K₂SrZn₂S₄ [C2/m, #12] was studied in DFT-PBEsol, where its directionally averaged hole effective mass (harmonic mean) equals 0.880 m₀, its VRH shear modulus G equals 14.39 GPa, its Young's modulus E in the Hill approximation equals 36.15 GPa, its isotropic Poisson ratio (VRH) equals 0.256 and its polycrystalline longitudinal elastic wave velocity vl equals 3.725 km s⁻¹. Within DFT-r2SCAN, Fe substituting for Cr in CrAl3 [I4/mmm] (1 in 8) is found to have a length of lattice vector a of 3.816 Å, a cell length c of 7.997 Å, an average of the 12 shortest interatomic distances from the doping site of 2.739 Å and a change in average atomic volume of -0.895 %. A S_F center in Rb₂OsF₂Br₄ [C2/m, #12] (1 in every 8 substituted) was studied in r2SCAN+D3(BJ)-ATM, where its calculated electronic gap between occupied and empty levels equals 0.320 eV. InAlSeS [Cm] was studied in MS2, where its D(E) averaged from about 0.4 eV below to about 0.4 eV above EF equals 0.080 states/eV per atom. Within DFT-HSE06, the InAl₄Sb₅(100) surface [I-4, #82] (9.8 Å thick film) (remark: doubtful: it includes the strain energy of another functional's geometry) is found to have a surface energy per unit area of 0.92 J/m2. Within vdW-DF3-opt2, the Zr₂CoGa(010) surface [P2₁/m, #11] (7.5 Å thick film) is found to have a D(E) averaged from about 0.2 eV below to about 0.2 eV above EF of 0.982 states/eV per atom. Within DFT-r2SCAN, Re substituting for Sr (17-fold site) in beta-Sr2SiO4 [P21/c] (1 in 16) is found to have a total spin magnetic moment of the cell of 3 Bohr magnetons. The (010) surface of HgZnSe2 [Cm] (6.2 Å film) was studied in DFT-HSE06, where its electron affinity χ equals 4.03 eV. Within DFT-HSE06, an O_N center in Sr₂N₂I [C2/c, #15] (1 in every 12 substituted) (remark: doubtful: the cells may differ in a second way, such as a distortion that only some of them made, so their differences needn't come from the stated change) is found to have a D(E) averaged from about 0.4 eV below to about 0.4 eV above EF of 0.128 states/eV per atom. Within DFT-r2SCAN, CdIn4Sb4Se [Cm] is found to have a calculated electronic gap between occupied and empty levels of 0.036 eV. Within r2SCAN+rVV10, Ge8S3Se3Te2 [Cm] is found to have a length of lattice vector a of 9.148 Å, a b of 7.639 Å and a cell length c of 11.02 Å. Within DFT-HSE06, an Ag_La⁰ center in La₂Ni₃AgSi₄ [P-4m2, #115] (simulation box of 30 atoms) is found to have a D(E) averaged from about 0.4 eV below to about 0.4 eV above EF of 0.366 states/eV per atom. Mg2Cd3S3Se2 [Cm] was studied in DFT-r2SCAN, where its length of lattice vector a equals 7.213 Å, its b equals 4.164 Å and its cell length c equals 17.25 Å. Within r2SCAN-L, TiSn₃S₃Se₅ [Pm, #6] (remark: doubtful: it includes the strain energy of another functional's geometry) is found to have an enthalpy of formation of -0.62 eV/atom. Within r2SCAN+D3(BJ), Hf₂TiSnTe₈ [P2/m, #10] is found to have a D(E) averaged from about 0.4 eV below to about 0.4 eV above EF of 0.333 states/eV per atom. Within PET-OMAD-S (machine-learned potential), Ge substituting for Sb (site 2 of 2) in Y5ScSb6 [C2/m] (1 in 18) is found to have a ΔE_sub of 0.87 eV. Within PBEsol+DMFT, CaRuO3 [Pnma] is found to have a maximum dynamically screened moment of a d shell in the paramagnetic state of 1.317 Bohr magnetons, a max. d-shell μ_inst of 1.905 Bohr magnetons and an effective mass enhancement of 2.871. Within HISS, the Cd₃SSe₂(010) surface [Cc, #9] (19.1 Å thick film) is found to have a calculated min. direct gap of 2.323 eV. Within DFT-r2SCAN, Nb₂W [I4/mmm, #139] is found to have a length of lattice vector a of 3.238 Å, a cell length c of 9.846 Å, a mass density of 11.89 g/cm3, a mean nearest-neighbour (NN) spacing of 2.789 Å and a min. internuclear distance of 2.789 Å. Within DFT-PBEsol, FeCo₄Al₅ [P4/mmm, #123] is found to have a polycrystalline transverse sound velocity of 4.486 km s⁻¹ and an elastic Debye temperature θD of 659.8 K. A neutral Al vacancy (site 2 of 2) in RuPt2CuAl2 [P-4m2] (24-atom cell) was studied in DFT (LDA), where its D(E) averaged from about 0.4 eV below to about 0.4 eV above EF equals 0.843 states/eV per atom. the FeAuZn(001) surface [P4/nmm, #129] (9.5 Å thick film) was studied in SevenNet-l3i5 (machine-learned potential), where its surface energy per unit area equals 0.84 J/m2. The (11-20) surface of LaAu2ZnGa2 [P-3m1] (4.4 Å film) was studied in DFT-PBEsol, where its calculated band-gap energy equals 0.00 eV. the Y₃Sb₂S(10-10) surface [P-3m1, #164] (14.4 Å thick film) was studied in optB88-vdW (remark: doubtful), where its D(E) averaged from about 0.2 eV below to about 0.2 eV above EF equals 0.425 states/eV per atom. Within TM, Pd₄Te [P-42₁c, #114] is found to have a V/N of 16.7 Å3/atom. the TiRh₄Al₅(110) surface [P4/mmm, #123] (8.3 Å thick film) was studied in HISS, where its D(E) averaged from about 0.2 eV below to about 0.2 eV above EF equals 0.308 states/eV per atom. AgIn₅ [Cmmm, #65] was studied in DFT-HSE06, where its calculated band-gap energy equals 0.00 eV. Within DFT-r2SCAN, a Pt_Co center (site 6 of 7) in Ir₅Rh₂Co₇ [P3m1, #156] (14.3% Pt-doped) is found to have a D(E) averaged from about 0.4 eV below to about 0.4 eV above EF of 0.978 states/eV per atom, a spin polarization P close to the Fermi level of -26.03 % and a maximum site-projected spin moment of 2.166 Bohr magnetons. In₃Ga₅TeSe₇ [P3m1, #156] was studied in r2SCAN+D3(BJ), where its length of lattice vector a equals 3.884 Å and its cell length c equals 33.17 Å. Within BLYP, Li substituting for Cu in Ir7Cu [Fm-3m] (1 in 4) (remark: doubtful: it includes the strain energy of another functional's geometry) is found to have a ΔE_sub of -1.65 eV. Within RPA@r2SCAN, Ta₂Pt₂AlIn [P-4m2, #115] is found to have an enthalpy of mixing ΔH_mix from the F-43m end members TaPtAl and TaPtIn of 17.91 meV atom⁻¹. A Va_Ga⁰ center (site 2 of 2) in Ga₃AlSb₄ [C222₁, #20] (32-atom cell, μi = μi(pure element)) was studied in SCAN+rVV10 (remark: doubtful: it includes the strain energy of another functional's geometry), where its defect formation enthalpy ΔHf equals 2.58 eV.